Computed values

With HSE03, we obtain for substitutional platinum on the indium site (PtIn) in D022 Pd$_{3}$In (1 in 8) a N(E) within ~0.4 eV of E$_{F}$ of 0.480 states/eV per atom.
Calculations on substitutional iron on the nickel site (FeNi) (11-fold site) in Ni$_{6}$HfGe$_{4}$ (P$\bar{6}$m2) (1 in 18) with PBEsol yield a N(E) within ~0.4 eV of E$_{F}$ of 0.526 states/eV per atom.
Calculations on substitutional indium on the silicon site (InSi) (site 2 of 5) in Ge$_{6}$Si$_{5}$C (Pmm2) (1 in 20) with GFN1-xTB (tight binding) yield a N(E) within ~0.4 eV of E$_{F}$ of 0.123 states/eV per atom.
Calculations on full-Heusler ScPd$_{2}$Sn with AM05 yield a N(E) within ~0.4 eV of E$_{F}$ of 0.489 states/eV per atom.
Calculations on Ni substituting for As in Ag3AsO4 (P-43n) (1 in 4) with AM05 yield a N(E) within ~0.4 eV of E$_{F}$ of 0.417 states/eV per atom, a spin polarization P close to the Fermi level of -13.40 %, a net magnetic moment of the simulation cell (spin only) of 4.873 μB and a largest local spin magnetic moment μ$_{spin}$ of 1.812 μB.
Calculations on substitutional cadmium on the indium site (CdIn) (4-fold site) in Sr$_{2}$Pd$_{2}$In$_{3}$ (C2/m) (1 in 12) with HSE06 yield a N(E) within ~0.4 eV of E$_{F}$ of 0.423 states/eV per atom.
Calculations on xifengite (Fe$_{5}$Si$_{3}$) with EV93 yield a N(E) within ~0.4 eV of E$_{F}$ of 0.833 states/eV per atom, a spin polarization P close to the Fermi level of -51.94 % and a largest local spin magnetic moment μ$_{spin}$ of 1.990 μB. Measurements on it find an ordered moment of 1.05 μB (Mn5Si3 type, for Fe, one of two inequivalent Fe sites).
With r2SCAN, we obtain for L10 NiFe (P4/mmm) a N(E) within ~0.4 eV of E$_{F}$ of 0.620 states/eV per atom, a spin polarization P close to the Fermi level of -56.80 % and a largest local spin magnetic moment μ$_{spin}$ of 2.951 μB. Measurements on Fe0.5Ni0.5 (alloy, Fm-3m) find an ordered moment of 2.6 μB (for Fe, neutron diffraction and magnetometry).
Calculations on MoWVSnS$_{8}$ (Cm) with LDA yield a N(E) within ~0.4 eV of E$_{F}$ of 0.324 states/eV per atom, a spin polarization P close to the Fermi level of 10.77 % and a largest local spin magnetic moment μ$_{spin}$ of 0.699 μB.
Calculations on a neutral vacancy on the gold sublattice (VAu) in Pd$_{2}$Au$_{3}$AgIn$_{3}$ (P$\bar{6}$2m) (27-atom cell) with GAM yield a N(E) within ~0.4 eV of E$_{F}$ of 0.358 states/eV per atom.
With HSE06, we obtain for substitutional tantalum on the niobium site (TaNb) (site 3 of 4) in Nb$_{8}$RuAl$_{3}$C$_{4}$ (Imm2) (6.25% Ta) a N(E) within ~0.4 eV of E$_{F}$ of 0.297 states/eV per atom.
With HSE06, we obtain for a neutral vacancy on the iron sublattice (VFe) in FeIr$_{4}$Al$_{3}$ (P4/mmm) (32-atom cell) a N(E) within ~0.4 eV of E$_{F}$ of 0.130 states/eV per atom, a spin polarization P close to the Fermi level of 12.09 %, a net magnetic moment of the simulation cell (spin only) of 13.34 μB and a largest local spin magnetic moment μ$_{spin}$ of 3.707 μB.
Calculations on HfTiIr$_{2}$Co$_{2}$Zn$_{2}$ (P$\bar{4}$m2) with PBEsol yield a N(E) within ~0.4 eV of E$_{F}$ of 0.367 states/eV per atom.
With r²SCAN+SOC, we obtain for Nb substituting for Pt in L12 Pt3Ag (Pm-3m) (1 in 24) a N(E) within ~0.4 eV of E$_{F}$ of 0.754 states/eV per atom.
Calculations on Sn substituting for Ge in Zr4NiGe (I422) (1 in 4) with r2SCAN yield a N(E) within ~0.4 eV of E$_{F}$ of 1.082 states/eV per atom.
Calculations on tungsten digermanide (WGe$_{2}$) (P6$_{2}$22) with SCAN yield a N(E) within ~0.4 eV of E$_{F}$ of 0.244 states/eV per atom.